r2SCAN ΔSCF gives a Ti atom (bonded to 5 N at 1.97 to 2.12 Å and 1 F at 2.37 Å; bonded to the added F; 2.2 Å into the electrode from the electrode's outer plane) at interstitial F (2.3 Å into the electrode from the electrode's outer plane) in a stack of monoclinic HfO2(010) between TiN(001) electrodes (remark: atoms' shifts narrowly missed their lab check; one small model of the interface; the stack has a lower, rebuilt form; includes a wider rearrangement of the stack; atoms move off their sites) a Ti 2p core-level shift relative to the same atom in the defect-free structure of -0.14 eV.
PBEsol ΔSCF on r2SCAN geometries gives Ti-site Hg (Hg_Ti) in tetragonal strontium titanate (I4/mcm) (charge -2, atom: Ti with 6 O at 1.80 to 2.03 Å, 3.9 Å from the defect) (remark: such values missed their lab check, which had only other elements) a binding-energy shift of the Ti 2p photoemission peak from its position in the defect-free material of -0.30 eV.
r2SCAN ΔSCF gives F on O's site next to Ti on Hf's site in HfSiO4 (I41/amd) (charge +1, atom: Ti with 7 O at 1.94 to 2.27 Å, part of the defect) (remark: such values missed their lab check, which had only other elements) a Ti 2p XPS chemical shift vs. Ti on the Hf site (q = 0) of 0.44 eV, an initial-state term of ΔEB(Ti 2p) (reference: Ti on the Hf site, defect charge 0) of 0.36 eV and a final-state contribution to the Ti 2p core-level shift relative to Ti on the Hf site in charge state 0 of 0.08 eV.
PBEsol ΔSCF on r2SCAN geometries gives a Ti atom (bonded to 2 N at 2.07 to 2.08 Å, 3 O at 2.11 to 2.58 Å and 1 Cl at 2.35 Å; bonded to the added Cl; in the electrode's outer plane that the polarization points towards) at Cl on N's site (0.9 Å into the electrode from the electrode's outer plane that the polarization points towards) in a stack of TiN(111)/o-Hf0.5Zr0.5O2/TiN(111) heterostructure with extra O at an areal density of 5.6 nm⁻² (remark: atoms' shifts narrowly missed their lab check; one small model of the interface; the oxide has a head-to-head domain wall) a Ti 2p core-level shift relative to the same atom in the defect-free structure of -0.52 eV, a Ti 2p core-level shift in the initial-state approximation, with respect to the same atom in the absence of the defect of -0.53 eV and a final-state (screening) contribution to the Ti 2p binding energy shift relative to the same atom in the defect-free structure of 0.01 eV.
PBEsol ΔSCF on r2SCAN geometries predicts that a Ti atom (bonded to 6 N at 2.01 to 2.26 Å; bonded to the added N; in the electrode's outer plane) at N on O's site (2.1 Å into the amorphous Al2O3 from the electrode's outer plane) in a stack of TiN(001)/a-Al2O3/TiN(001) stack (remark: atoms' shifts narrowly missed their lab check; one small model of the interface; the stack has a lower, rebuilt form) has a Ti 2p core-level shift relative to the same atom in the defect-free structure of 0.17 eV, a Ti 2p core-level shift in the initial-state approximation, with respect to the same atom in the absence of the defect of 0.13 eV and a final-state (screening) contribution to the Ti 2p binding energy shift relative to the same atom in the defect-free structure of 0.04 eV.